Simulation summary

crystal, symmetry, theory, calculated E_g [eV], lab value
TlAlF4 (thallium tetrafluoroaluminate), C2/c, HSE06 hybrid DFT, 5.50, -
NpNiCaO6, C2/c, r2SCAN+U, 1.04, -
PaBa3K4O8, C2/m, r2SCAN meta-GGA, 0.33, -
LiZnBr3, P21/m, HSE06 hybrid DFT, 4.74, -
Rb2SeI2Br4, I4/m, HSE06 hybrid DFT, 1.88, -
Ti5Mg2C3, R-3m, r2SCAN meta-GGA, 0.00, -
MgAg4As2, R-3m, HSE06 hybrid DFT, 0.00, -
Au3Rb2Cs, P4/mmm, HSE06 hybrid DFT, 0.58, -
InBaF6, P2/c, HSE06 hybrid DFT, 3.07, -
K3ScTa2O8, P-3m1, HSE06 hybrid DFT, 5.84, -
ZnIr2Se4, Fd-3m, HSE06 hybrid DFT, 1.64, -
Gd2O3 (gadolinium oxide), R-3c, HSE06 hybrid DFT, 5.55, Gd2O3 (Ia-3): band gap 5.2 eV
FeMgLu2O6, P-1, HSE06 hybrid DFT, 2.23, -
Ag2Cl3, C2/c, HSE06 hybrid DFT, 0.00, -
Bi2TlLiO6, R3, HSE06 hybrid DFT, 1.71, -
CH4AgClN2S, Pbca, HSE06 hybrid DFT, 3.96, -
C12H16N2O4Se, C2, HSE06 hybrid DFT, 5.16, -
C8H14MgN4O8, P21/c, HSE06 hybrid DFT, 5.00, -
Ga2RhMgBa, P4/mmm, r2SCAN meta-GGA, 0.00, -
AgZrSc4, P4/mmm, r2SCAN meta-GGA, 0.00, -
AgReO4, Pmn21, HSE06 hybrid DFT, 3.88, -
CsInH2P2O8, P21/c, HSE06 hybrid DFT, 6.16, -
Co2LaRaO5, C2/m, r2SCAN+U, 1.20, -
Y6As2PSe3, C2/m, r2SCAN meta-GGA, 0.00, -
V2Cs4Se7, C2/m, r2SCAN+rVV10, 0.94, -
BaOHF, Pmn21, HSE06 hybrid DFT, 6.11, -
BiP3O9 (bismuth metaphosphate), P21/c, HSE06 hybrid DFT, 6.21, -
RbTl(HF2)2, I422, HSE06 hybrid DFT, 6.09, -
Ru3P2, P-3m1, HSE06 hybrid DFT, 0.00, -
SnCu3O4, Cm, HSE06 hybrid DFT, 0.00, -
In2P2S6, Pc, HSE06 hybrid DFT, 1.26, -
CaCsI2Br, P4/mmm, HSE06 hybrid DFT, 4.91, -